Calculated properties

lanthanum- and cerium-doped Pca2_1 HfO<sub>2</sub> with the two dopants on 12.5% and 6.25% of the cation sites respectively and 3.12% of the O sites vacant for charge compensation, zero stress, single Hf<sub>26</sub>La<sub>4</sub>Ce<sub>2</sub>O<sub>62</sub> SQS cell, homogeneous polarization switching with polar and spacer layers interchanged by r2SCAN+rVV10 (remark: this method missed its lab check; the polar phase is strongly distorted; real films switch at far lower fields) -> intrinsic E<sub>c</sub> from the steepest slope of the path (forward) 9.3 MV/cm, backward intrinsic coercive field (maximum-slope estimate from the switching path) 7.2 MV/cm
polar o-Hf<sub>0.5</sub>Zr<sub>0.5</sub>O<sub>2</sub> with 6.25% of the cations replaced by Gd and 1.56% of the O sites left vacant as compensation, uniform cation-plane-crossing switching path through Pbcm (oxygen crosses), (001) film, ε<sub>biax</sub> = -1%, one quasirandom Hf<sub>15</sub>Zr<sub>15</sub>Gd<sub>2</sub>O<sub>63</sub> cell by DFT (PBEsol) (remark: the same calculation in r2SCAN+rVV10 missed its lab check; real films switch at far lower fields) -> intrinsic E<sub>c</sub> from the steepest slope of the path (forward) 17.7 MV/cm, backward intrinsic coercive field (maximum-slope estimate from the switching path) 17.1 MV/cm
AlN (wurtzite), Zr content 18.8% of cation sites, compensating cation vacancies 6.25% of cation sites, stress-free, single Al<sub>36</sub>Zr<sub>9</sub>N<sub>48</sub> special quasirandom structure, collective polarization reversal through the hexagonal-BN-like intermediate by DFT (LDA) (remark: the same calculation in r2SCAN+rVV10 missed its lab check; real films switch at far lower fields) -> intrinsic E<sub>c</sub> from the steepest slope of the path (forward) 13.3 MV/cm, backward intrinsic coercive field (maximum-slope estimate from the switching path) 12.5 MV/cm
polar orthorhombic (Pca21) Hf0.5Zr0.5O2 with La on 3.12% of the cation sites, Y on 3.12% of the cation sites and compensating vacancies on 1.56% of the O sites, stress-free, one quasi-random Hf15Zr15LaYO63 cell, uniform polarization reversal with the polar and spacer layers swapping roles by DFT (PBEsol) (remark: the same calculation in r2SCAN+rVV10 missed its lab check; another path to the same state is lower; real films switch at far lower fields) -> intrinsic E<sub>c</sub> from the steepest slope of the path (forward) 15.9 MV/cm, backward intrinsic coercive field (maximum-slope estimate from the switching path) 13.2 MV/cm
yttrium- and scandium-doped Pca2_1 HfO<sub>2</sub> with the two dopants on 6.25% and 6.25% of the cation sites respectively and 3.12% of the O sites vacant for charge compensation, zero stress, one Hf<sub>28</sub>Y<sub>2</sub>Sc<sub>2</sub>O<sub>62</sub> SQS supercell, coherent switching path through the t-phase by DFT (r2SCAN) (remark: the same calculation in r2SCAN+rVV10 missed its lab check; real films switch at far lower fields) -> intrinsic E<sub>c</sub> from the steepest slope of the path (forward) 10.1 MV/cm, backward intrinsic coercive field (maximum-slope estimate from the switching path) 8.5 MV/cm
polar o-Hf<sub>0.5</sub>Zr<sub>0.5</sub>O<sub>2</sub> with 6.25% of the cations replaced by Mg and 3.12% of the O sites left vacant as compensation, zero stress, single Hf<sub>15</sub>Zr<sub>15</sub>Mg<sub>2</sub>O<sub>62</sub> SQS cell, homogeneous polarization switching with polar and spacer layers interchanged by DFT (PBEsol) (remark: the same calculation in r2SCAN+rVV10 missed its lab check; real films switch at far lower fields) -> intrinsic E<sub>c</sub> from the steepest slope of the path (forward) 9.3 MV/cm, backward intrinsic coercive field (maximum-slope estimate from the switching path) 4.9 MV/cm
wurtzite GaN with Sc on 58.3% of the cation sites, stress-free, one quasi-random Sc28Ga20N48 cell, uniform polarization reversal through the layered hexagonal structure by r2SCAN+rVV10 (remark: this method missed its lab check; real films switch at far lower fields) -> intrinsic E<sub>c</sub> from the steepest slope of the path (forward) 4.7 MV/cm, backward intrinsic coercive field (maximum-slope estimate from the switching path) 4.3 MV/cm
Sc-doped wurtzite GaN with Sc on 33.3% of cation sites, filling adjacent (0001) planes one after another, mechanically free, Ga<sub>32</sub>Sc<sub>16</sub>N<sub>48</sub> cell, homogeneous polarity inversion along the layered hexagonal pathway by r2SCAN+rVV10 (remark: this method missed its lab check; real films switch at far lower fields) -> intrinsic E<sub>c</sub> from the steepest slope of the path (forward) 27.6 MV/cm, backward intrinsic coercive field (maximum-slope estimate from the switching path) 25.8 MV/cm
polar o-ZrO<sub>2</sub> with 6.25% of the cations replaced by Nd and 1.56% of the O sites left vacant as compensation, zero stress, single Zr<sub>30</sub>Nd<sub>2</sub>O<sub>63</sub> SQS cell, homogeneous polarization switching with polar and spacer layers interchanged by DFT (PBEsol) (remark: the same calculation in r2SCAN+rVV10 missed its lab check; real films switch at far lower fields) -> intrinsic E<sub>c</sub> from the steepest slope of the path (forward) 7.9 MV/cm, backward intrinsic coercive field (maximum-slope estimate from the switching path) 3.7 MV/cm
Pca2₁ ZrO<sub>2</sub> with Lu on 3.12% and Nb on 3.12% of the cation sites, zero pressure, single Zr<sub>30</sub>LuNbO<sub>64</sub> SQS realization, uniform (no nucleation or domain walls) switching via Pbcm with through-plane O displacement past the cations by DFT (LDA) (remark: the same calculation in r2SCAN+rVV10 missed its lab check; real films switch at far lower fields) -> intrinsic E<sub>c</sub> from the steepest slope of the path (forward) 14.5 MV/cm, backward intrinsic coercive field (maximum-slope estimate from the switching path) 14.6 MV/cm
wurtzite-type Ga<sub>0.75</sub>Sc<sub>0.25</sub>N with indium substituted on 8.33% of the cation sites, stress-free, single Ga<sub>32</sub>Sc<sub>12</sub>In<sub>4</sub>N<sub>48</sub> special quasirandom structure, collective polarization reversal through the hexagonal-BN-like intermediate by r2SCAN+rVV10 (remark: this method missed its lab check; real films switch at far lower fields) -> intrinsic E<sub>c</sub> from the steepest slope of the path (forward) 24.4 MV/cm, backward intrinsic coercive field (maximum-slope estimate from the switching path) 24.1 MV/cm
Ca/Ti co-substituted wurtzite GaN with cation-site fractions of 16.7% Ca and 16.7% Ti, stress-free, single Ga<sub>32</sub>Ca<sub>8</sub>Ti<sub>8</sub>N<sub>48</sub> special quasirandom structure, collective polarization reversal through the hexagonal-BN-like intermediate by DFT (LDA) (remark: the same calculation in r2SCAN+rVV10 missed its lab check; real films switch at far lower fields) -> intrinsic E<sub>c</sub> from the steepest slope of the path (forward) 24.4 MV/cm, backward intrinsic coercive field (maximum-slope estimate from the switching path) 24.4 MV/cm
wurtzite-type Al<sub>0.67</sub>Sc<sub>0.33</sub>N with gallium substituted on 50% of the cation sites, stress-free, single Ga<sub>24</sub>Sc<sub>16</sub>Al<sub>8</sub>N<sub>48</sub> special quasirandom structure, collective polarization reversal through the hexagonal-BN-like intermediate by DFT (PBEsol) (remark: the same calculation in r2SCAN+rVV10 missed its lab check; real films switch at far lower fields) -> intrinsic E<sub>c</sub> from the steepest slope of the path (forward) 16.7 MV/cm, backward intrinsic coercive field (maximum-slope estimate from the switching path) 16.3 MV/cm
polar orthorhombic (Pca21) HfO2 with Ca on 3.12% of the cation sites and compensating vacancies on 1.56% of the O sites, (111) film at -3% biaxial strain, one quasi-random Hf31CaO63 cell, uniform polarization reversal through the tetragonal structure by DFT (PBEsol) (remark: the same calculation in r2SCAN+rVV10 missed its lab check; the tetragonal structure is no minimum here, so the path may pass by others; real films switch at far lower fields) -> intrinsic E<sub>c</sub> from the steepest slope of the path (forward) 17.3 MV/cm, backward intrinsic coercive field (maximum-slope estimate from the switching path) 16.9 MV/cm
ZrO<sub>2</sub> in the polar orthorhombic Pca2_1 structure with Nb replacing 12.5% of the cations and 3.12% of the cation sites left empty for charge compensation, zero pressure, single Zr<sub>27</sub>Nb<sub>4</sub>O<sub>64</sub> SQS realization, uniform (no nucleation or domain walls) switching via Pbcm with through-plane O displacement past the cations by DFT (PBEsol) (remark: the same calculation in r2SCAN+rVV10 missed its lab check; real films switch at far lower fields) -> intrinsic E<sub>c</sub> from the steepest slope of the path (forward) 15.6 MV/cm, backward intrinsic coercive field (maximum-slope estimate from the switching path) 18.3 MV/cm
anion-doped polar o-HfO<sub>2</sub> with 6.25% of the anion sites occupied by N and 3.12% of the O sites vacant as charge compensation, no applied stress, Hf<sub>32</sub>O<sub>58</sub>N<sub>4</sub> supercell, polarization reversed uniformly by way of the tetragonal phase by DFT (r2SCAN) (remark: the same calculation in r2SCAN+rVV10 missed its lab check; the tetragonal structure is distorted; real films switch at far lower fields) -> intrinsic E<sub>c</sub> from the steepest slope of the path (forward) 10.7 MV/cm, backward intrinsic coercive field (maximum-slope estimate from the switching path) 7.7 MV/cm
wurtzite-type GaN with ytterbium substituted on 33.3% of the cation sites, stress-free, single Ga<sub>32</sub>Yb<sub>16</sub>N<sub>48</sub> special quasirandom structure, collective polarization reversal through the hexagonal-BN-like intermediate by DFT (r2SCAN) (remark: the same calculation in r2SCAN+rVV10 missed its lab check; real films switch at far lower fields) -> intrinsic E<sub>c</sub> from the steepest slope of the path (forward) 22.4 MV/cm, backward intrinsic coercive field (maximum-slope estimate from the switching path) 22.4 MV/cm
o-HfO<sub>2</sub>:Zr (Pca2₁, 25% of cations) with the dopants filling successive neighbouring cation planes stacked along [100], no applied stress, Hf<sub>24</sub>Zr<sub>8</sub>O<sub>64</sub> supercell, polarization reversed uniformly by way of the tetragonal phase by r2SCAN+rVV10 (remark: this method missed its lab check; real films switch at far lower fields) -> intrinsic E<sub>c</sub> from the steepest slope of the path (forward) 17.3 MV/cm, backward intrinsic coercive field (maximum-slope estimate from the switching path) 17.1 MV/cm
Ca/Ti co-substituted wurtzite AlN with cation-site fractions of 12.5% Ca and 12.5% Ti, stress-free, single Al<sub>36</sub>Ca<sub>6</sub>Ti<sub>6</sub>N<sub>48</sub> special quasirandom structure, collective polarization reversal through the hexagonal-BN-like intermediate by DFT (r2SCAN) (remark: the same calculation in r2SCAN+rVV10 missed its lab check; real films switch at far lower fields) -> intrinsic E<sub>c</sub> from the steepest slope of the path (forward) 23.9 MV/cm, backward intrinsic coercive field (maximum-slope estimate from the switching path) 21.5 MV/cm
polar orthorhombic (Pca21) HfO2 with Ti on 6.25% of the cation sites, (111) film at +2% biaxial strain, one quasi-random Hf30Ti2O64 cell, uniform polarization reversal through the tetragonal structure by r2SCAN+rVV10 (remark: this method missed its lab check; the tetragonal structure is distorted; real films switch at far lower fields) -> intrinsic E<sub>c</sub> from the steepest slope of the path (forward) 10.8 MV/cm, backward intrinsic coercive field (maximum-slope estimate from the switching path) 17.0 MV/cm
Ce-doped polar orthorhombic Hf<sub>0.5</sub>Zr<sub>0.5</sub>O<sub>2</sub> (Pca2₁) with Ce on 6.25% of cation sites, film orientation (001), biaxial strain -1%, one Hf<sub>15</sub>Zr<sub>15</sub>Ce<sub>2</sub>O<sub>64</sub> SQS, switching path: uniform, via tetragonal by r2SCAN+rVV10 (remark: this method missed its lab check; real films switch at far lower fields) -> intrinsic E<sub>c</sub> from the steepest slope of the path (forward) 12.6 MV/cm, backward intrinsic coercive field (maximum-slope estimate from the switching path) 12.1 MV/cm
polar o-ZrO<sub>2</sub> with 12.5% of the cations replaced by Al and 3.12% of the O sites left vacant as compensation, zero pressure, single Zr<sub>28</sub>Al<sub>4</sub>O<sub>62</sub> SQS realization, uniform (no nucleation or domain walls) switching via Pbcm with through-plane O displacement past the cations by DFT (PBEsol) (remark: the same calculation in r2SCAN+rVV10 missed its lab check; the polar phase is strongly distorted; real films switch at far lower fields) -> intrinsic E<sub>c</sub> from the steepest slope of the path (forward) 18.3 MV/cm, backward intrinsic coercive field (maximum-slope estimate from the switching path) 13.9 MV/cm
orthorhombic Pca2₁ ZrO<sub>2</sub> with Ce on 6.25% of cation sites, the dopants ordered in consecutive neighbouring cation planes perpendicular to the polar phase's b axis, no applied stress, Zr<sub>30</sub>Ce<sub>2</sub>O<sub>64</sub> supercell, polarization reversed uniformly by way of the tetragonal phase by r2SCAN+rVV10 (remark: this method missed its lab check; real films switch at far lower fields) -> intrinsic E<sub>c</sub> from the steepest slope of the path (forward) 9.3 MV/cm, backward intrinsic coercive field (maximum-slope estimate from the switching path) 9.4 MV/cm
polar o-ZrO<sub>2</sub> with 3.12% of the cations replaced by Sr and 1.56% of the O sites left vacant as compensation, uniform cation-plane-crossing switching path through Pbcm (oxygen crosses), (001) film, ε<sub>biax</sub> = +2%, one quasirandom Zr<sub>31</sub>SrO<sub>63</sub> cell by DFT (r2SCAN) (remark: the same calculation in r2SCAN+rVV10 missed its lab check; real films switch at far lower fields) -> intrinsic E<sub>c</sub> from the steepest slope of the path (forward) 15.1 MV/cm, backward intrinsic coercive field (maximum-slope estimate from the switching path) 15.1 MV/cm
polar orthorhombic (Pca21) HfO2 with W on 6.25% of the cation sites and compensating vacancies on 3.12% of the cation sites, stress-free, one quasi-random Hf29W2O64 cell, uniform polarization reversal with the polar and spacer layers swapping roles by DFT (PBEsol) (remark: the same calculation in r2SCAN+rVV10 missed its lab check; real films switch at far lower fields) -> intrinsic E<sub>c</sub> from the steepest slope of the path (forward) 13.1 MV/cm, backward intrinsic coercive field (maximum-slope estimate from the switching path) 12.2 MV/cm
Y/F co-substituted polar orthorhombic ZrO<sub>2</sub>, Y at 6.25% of the cation sublattice and F at 3.12% of the anion sublattice, zero stress, one Zr<sub>30</sub>Y<sub>2</sub>O<sub>62</sub>F<sub>2</sub> SQS supercell, coherent switching path through the t-phase by DFT (LDA) (remark: the same calculation in r2SCAN+rVV10 missed its lab check; real films switch at far lower fields) -> intrinsic E<sub>c</sub> from the steepest slope of the path (forward) 9.6 MV/cm, backward intrinsic coercive field (maximum-slope estimate from the switching path) 9.0 MV/cm
polar o-HfO<sub>2</sub> with 3.12% of the cations replaced by Mg and 1.56% of the O sites left vacant as compensation, (111) film, +2% biaxial strain, Hf<sub>31</sub>MgO<sub>63</sub> SQS cell, homogeneous polarization switching with polar and spacer layers interchanged by DFT (LDA) (remark: the same calculation in r2SCAN+rVV10 missed its lab check; another path to the same state is lower; real films switch at far lower fields) -> intrinsic E<sub>c</sub> from the steepest slope of the path (forward) 17.6 MV/cm, backward intrinsic coercive field (maximum-slope estimate from the switching path) 15.5 MV/cm
polar orthorhombic ZrO<sub>2</sub> containing Si on 3.12% of cation sites and uncompensated V_O on 3.12% of O sites, zero stress, one Zr<sub>31</sub>SiO<sub>62</sub> SQS supercell, coherent switching path through the t-phase by DFT (LDA) (remark: the same calculation in r2SCAN+rVV10 missed its lab check; real films switch at far lower fields) -> intrinsic E<sub>c</sub> from the steepest slope of the path (forward) 10.7 MV/cm, backward intrinsic coercive field (maximum-slope estimate from the switching path) 10.1 MV/cm
wurtzite-type AlN with dysprosium substituted on 33.3% of the cation sites, stress-free, single Al<sub>32</sub>Dy<sub>16</sub>N<sub>48</sub> special quasirandom structure, collective polarization reversal through the hexagonal-BN-like intermediate by r2SCAN+rVV10 (remark: this method missed its lab check; real films switch at far lower fields) -> intrinsic E<sub>c</sub> from the steepest slope of the path (forward) 24.7 MV/cm, backward intrinsic coercive field (maximum-slope estimate from the switching path) 26.7 MV/cm
polar o-HfO<sub>2</sub> with 3.12% of the cations replaced by Pb and 1.56% of the O sites left vacant as compensation, zero stress, single Hf<sub>31</sub>PbO<sub>63</sub> SQS cell, homogeneous polarization switching with polar and spacer layers interchanged by r2SCAN+rVV10 (remark: this method missed its lab check; another path to the same state is lower; real films switch at far lower fields) -> intrinsic E<sub>c</sub> from the steepest slope of the path (forward) 16.4 MV/cm, backward intrinsic coercive field (maximum-slope estimate from the switching path) 14.1 MV/cm
polar orthorhombic (Pca21) ZrO2 with Y on 6.25% of the cation sites and compensating vacancies on 1.56% of the O sites, (001) film at -3% biaxial strain, one quasi-random Zr30Y2O63 cell, uniform polarization reversal with the polar and spacer layers swapping roles by r2SCAN+rVV10 (remark: this method missed its lab check; real films switch at far lower fields) -> intrinsic E<sub>c</sub> from the steepest slope of the path (forward) 10.2 MV/cm, backward intrinsic coercive field (maximum-slope estimate from the switching path) 7.9 MV/cm
AlN (wurtzite), Zr content 6.25% of cation sites, compensating cation vacancies 2.08% of cation sites, stress-free, single Al<sub>44</sub>Zr<sub>3</sub>N<sub>48</sub> special quasirandom structure, collective polarization reversal through the hexagonal-BN-like intermediate by DFT (r2SCAN) (remark: the same calculation in r2SCAN+rVV10 missed its lab check; real films switch at far lower fields) -> intrinsic E<sub>c</sub> from the steepest slope of the path (forward) 24.6 MV/cm, backward intrinsic coercive field (maximum-slope estimate from the switching path) 24.7 MV/cm